DFT results

DFT-r2SCAN predicts that ThAu2Al2(112) (space group #129) (remark: on (112), nearest to Au and Th) has a r2SCAN E_act for NH3_ads dissociation of 0.96 eV, an energy of the NH3 dissociation transition state with the r2SCAN functional of -0.26 eV and a dissociative chemisorption energy of NH3 with fragments on neighbouring sites at the r²SCAN level of -0.91 eV.
DFT-r2SCAN predicts that Mg2ZnTe3O12 (space group P-31m) has a bulk modulus of 120 GPa.
DFT-r2SCAN predicts that ordered Cd0.5Zn0.5BeO2 (space group #7) has a density of 5.53 g/cm3, a formation energy with respect to competing phases of 76 meV/atom and a crystal binding energy relative to isolated atoms of 4.82 eV/atom.
RPBE predicts that Ti2BN (space group #11) has a RPBE ΔE_ads(*H) of -0.77 eV.
DFT-r2SCAN predicts that NdCdAsO (space group #166) (remark: 4f moments left out) has a magnetic moment per atom of 0.00 μB per atom.
DFT-r2SCAN gives ScTiNiSi2(10-1) (space group #12) (no spin) a surface energy of 1.89 J/m^2.
DFT-r2SCAN gives AlCrO3(0001) (space group #194) (remark: may be polar) a surface energy of 2.13 J/m^2.
DFT-r2SCAN predicts that Zr4N5 (space group #166) has a modulus of rigidity of 94 GPa and a Young's modulus of 246 GPa.